Q: What does GGA-PBEsol give for perovskite SrZrO3 with 1 C for Zr in 8 formula units (stress-free, space group P1) (remark: not checked against measurements)?
A: The lowest zone-center optical phonon frequency of the 40-atom cell without LO-TO splitting is 52 1/cm and the highest zone-centre optical phonon frequency in the 40-atom cell without LO-TO splitting is 1399 1/cm.